First-principles data

When H interstitial close to the Ge(001)/HfO2 interface (0.2 Å into the amorphous HfO2 from interface 1, the upper (001) face of Ge against HfO2, bonded to 1 O at charge +1, bonded to 1 O at charge -1) is calculated with TASK (remark: one site in one model; one charge is only metastable; includes a wider rearrangement of the stack; the H stays a proton, with its electrons on the stack's own atoms; not converged with the cell's size; the same calculation in HSE06 missed its lab check), the energy of the +1/0 charge transition level above the valence-band maximum of germanium is 0.96 eV.

We ran r2SCAN on HSE06 geometries on the Al_Ga–Fe_Ga pair in β-gallium(III) oxide (charge +1, spin 2, on the Ga site with 6 O at a mean 2.00 Å and the Ga site with 6 O at a mean 2.00 Å, about C1 symmetry, nucleus: O with 1 Fe at 1.89 Å and 3 Ga at 1.91 to 2.18 Å, 1.89 Å from the atom with the most spin) (remark: the ground state is unsure) and found that its e²qQ/h for ¹⁷O is -3.88 MHz and its Voronoi spin population of the atom is -0.016 electrons.

We ran r2SCAN on interstitial O2 in amorphous In-Ga-O (In:Ga = 1:5) (charge 0, as a triplet O2 molecule, with O bonded to no metal, and O bonded to no metal) (remark: a learned potential made the glass) and found that its oxygen–oxygen bond length is 1.205 Å, its highest harmonic wavenumber of the defect with the host atoms frozen is 1595 cm^-1 and its mean QTAIM charge of those O atoms is -0.03 e.

We ran r2SCAN+rVV10 on the reaction O-H* + BCl3 → O-BCl2* + HCl (first ligand exchange) on hydroxylated wurtzite ZnO(10-10), with 3.0 terminal OH, 3.0 bridging OH and 3.0 H2O per nm² (1.34 nm² cell) (remark: other bonds change too; the saddle covers only part of the step) and found that its transition-state interatomic distance of the H–Cl bond made in the reaction is 2.56 Å, its transition-state interatomic distance of the B–O bond made in the reaction is 1.36 Å, its R(O-H) in the transition-state geometry, bond broken is 0.97 Å, its R(B-Cl) in the transition-state geometry, bond broken is 2.33 Å and its lower bound on the imaginary mode frequency at the first-order saddle point is 157 cm^-1.

When the C_O–Ti_Zr pair in baddeleyite (zirconium dioxide) (charge +4, at a 3-fold site of O, C1 symmetry, local vibrational mode: the 2nd highest of 2, mainly a stretch of O-C) is calculated with RPBE at r2SCAN's lattice (remark: its lab check passed, but had no case like this; the structure may be metastable in r2SCAN), the harmonic vibrational wavenumber is 1270 cm^-1.

When the reaction Al(CH3)3* + ZrCl4* → Al(CH3)3Cl* + ZrCl3* on Al-terminated D023-ZrAl3(110) is calculated with harmonic transition-state theory on rev-vdW-DF2 (remark: this method missed its lab check on barriers), the log10(kf/s⁻¹) at 200 °C, per site at unit coverages is -4.0, the log10(kf/s⁻¹) at 300 °C, per site at unit coverages is -0.9, the log10(kf/s⁻¹) at 400 °C, per site at unit coverages is 1.3 and the 300 °C reverse rate constant per site at unit coverages, log10(k/s⁻¹) is 7.5.

We ran LAK on r2SCAN geometries on an O atom (neighbours Ga at 1.85 Å (which has 4 O), Zn at 1.87 Å (3 O), Zn at 1.96 Å (4 O); 2.86 Å from the defect) at an O vacancy holding one H (charge +1; as H on metal; the missing O was bonded to 2 Ga and 1 Zn; nearest metals Ga at 2.1 Å, Zn at 2.4 Å, Ga at 2.5 Å, Ga at 2.6 Å and Zn at 3.2 Å) in amorphous GaZnO_x (Ga/Zn = 2/1) (remark: such values missed their lab check; a learned potential made the glass) and found that its ¹⁷O C_Q is 5.73 MHz and its electric-field-gradient (EFG) asymmetry η is 0.37.

When Mg_4 on clean Ta-terminated θ-TaN(0001) (lowest flat-lying form) is calculated with PBEsol, the minimum Mg–Mg distance within the cluster is 3.08 Å, the shortest distance to a surface Ta atom is 2.83 Å, the net Bader charge of the cluster is 3.36 e, the sum of the Hirshfeld spin moments of the cluster atoms is 0.0 Bohr magnetons and the adhesion energy relative to the free cluster frozen in its supported geometry (positive = bound) is 8.35 eV.